| Formula | Symmetry | System | Method | Remark | Result |
|---|---|---|---|---|---|
| HfO2 | #29 | W substituting for Hf, charge -3, spin 1/2, about C1 symmetry, nucleus: O with 1 W at 2.03 Å and 3 Hf at 2.04 to 2.86 Å, 2.03 Å from the atom with the most spin | HSE06 | the electron may be partly the host's own | ¹⁷O principal hyperfine coupling constant (smallest in magnitude) 6.33 MHz; intermediate-magnitude principal value of the ¹⁷O hyperfine tensor 9.69 MHz; principal component of A(¹⁷O) with the largest absolute value -12.5 MHz; core contribution to the ¹⁷O Fermi contact term 3.55 MHz |
| parallel GaSe-type AlSe/PtSe2 heterobilayer (AlSe on top) in AbC/AbbA stacking | - | sites lettered from the bottom, anions in capitals, strained to a common lattice | LDA | not checked against measurements | distance from the top atomic plane of the lower layer to the bottom atomic plane of the upper layer 2.909 Å; ΔV (top vacuum − bottom vacuum) 333.2 mV; rigid-layer shear mode frequency 18.4 cm-1; layer-breathing phonon frequency with the layers treated as rigid 25.7 cm-1 |
| glassy Ga2O3 | - | Ga atom (bonded to 4 O; 3.64 Å from the defect) at an O vacancy (charge 0; the missing O was bonded to 3 Ga; nearest metals Ga at 1.6 Å, Ga at 1.6 Å, Ga at 2.7 Å, Ga at 3.1 Å and Ga at 3.6 Å) | HSE06 on r2SCAN geometries | such values missed their lab check; a learned potential made the glass | ⁷¹Ga QCC (C_Q) 27.3 MHz |
| wurtzite AlN | P63mc | Mn on Al's site, charge +1, spin 3/2, about Cs symmetry, nucleus: Al with 4 N at 1.87 to 1.94 Å, 3.05 Å from the atom with the most spin, mean of 2 alike | HSE06 | the isotropic part lacks core polarization | isotropic component of the aluminum-27 hyperfine interaction 3.57 MHz; ²⁷Al dipolar hyperfine coupling b (A∥ = a_iso + 2b) 0.81 MHz |
| amorphous In-Ga-Zn oxide (In:Ga:Zn = 2:1:2) | - | In atom (bonded to 5 O; 3.91 Å from the defect) at interstitial H (charge -1; as H on metal; nearest metals Zn at 1.7 Å, Zn at 1.7 Å, In at 3.2 Å, In at 3.2 Å and Zn at 3.5 Å) | HSE06 on r2SCAN geometries | such values missed their lab check, which had only other elements; a learned potential made the glass; usually not the lowest form at this charge | ¹¹⁵In C_Q 114 MHz |
| hydroxylated hexagonal La2O3(0001), with 10.0 OH per nm² | - | O atom (in AlClHO; bonded to H and Al; accepting an H bond from O) of the adsorbed product of the step O-AlMeCl* + H2O → O-AlCl(OH)* + CH4 (earlier: AlMe2Cl monomer binds at O-H and loses Me as CH4), coverage 0.83 per nm² | HSE06 ΔSCF on r2SCAN+rVV10 geometries | not checked against measurements; one of several forms of this termination; the surface is metastable, as it has a lower form; the product may have lower forms; a little less sure, as it converged slowly | O 1s chemical shift referenced to the oxygen atom bonded to 2 H in the free H2O molecule -4.33 eV |
| NH2/NH-terminated β-Si3N4(0001) (6.0 NH2 nm⁻², 6.0 NH nm⁻²) | - | reaction N-SiHCl2* + NH2 → N-SiHCl(NH2)* + Cl (ligand's substitution by a radical; following N-H* + SiHCl3 → N-SiHCl2* + HCl; the grafted Si is bonded to one NH of the surface), 1.50 nm² cell | HSE06-D3(BJ)//r2SCAN+rVV10 | not checked against measurements; a barrierless path may exist; a higher saddle may lie on the way; a lower path may exist; an electron probably moves on adsorption; its electronic state is in doubt; the surface has already gained unpaired spins | Ea from the adsorbed state 0.61 eV |
| rhombohedral LaAlO3 | - | interstitial N atom | DD-RSH-CAM | a lower state may be missing; the guest may have taken a host atom's site; r2SCAN misplaces the host's 4f levels; the host's gap may be too wide; this method missed its lab check | ε(3−/1−) − Ev 5.22 eV; Ec − ε(3−/1−) 1.19 eV |